Computed values

W2Al (space group I4/mmm) by HSEsol+SOC => D(E) averaged from about 0.2 eV below to about 0.2 eV above EF 0.570 states/eV per atom, average vF 4.827 10⁵ m/s
Na6OS2 (space group P-3m1, no. 164) by DFT-HSE06 => E_f -1.11 eV per atom